loss of one H atom from adsorbed CH3C(CH2)CH3 to the Hf/N-terminated HfN(100) surface, leaving CH3C(CH2)CH2* and H* | harmonic transition-state theory on r2SCAN+rVV10//rev-vdW-DF2 (remark: the same calculation in rev-vdW-DF2 missed its lab check on barriers) | log10 of the forward rate constant in s⁻¹ at 200 °C 3.4 | log10 of the forward rate constant in s⁻¹ at 300 °C 5.0 | log10 of the forward rate constant in s⁻¹ at 400 °C 6.1 | base-10 logarithm of the per-site reverse rate constant in s⁻¹ at 300 °C and unit coverages -2.1 | log10 of the reactive sticking coefficient at 300 °C -0.2
Si(100)-(2×1):F with one F per dimer atom, etch step Br2(g) → Br (on a further Si) + Br (on a further Si), with the surface's Si-Si parted (the first reaction of Br2 near the Si-Si back bond of (*Si)SiF3; once the site has reacted with 2 F2), cell area 1.18 nm² | rev-vdW-DF2//r2SCAN+rVV10 (remark: r2SCAN+rVV10 missed its lab check on barriers; another bond may react more easily) | E(TS) − E(adsorbed reactants) 0.42 eV | transition-state energy relative to the separated reactants 0.18 eV | reverse barrier height 2.70 eV | overall energy barrier (largest rise from any state to a later one) 0.42 eV